Crystal & System & observed & Theory & Calculated bandgap energy [eV] \\
\hline
cinnabar-type mercury selenide & -1.5% biaxial strain in the (11-20) plane & unstrained HgSe (F-43m): band gap = 0.0 eV (zero-gap material) & LDA & 0.44 \\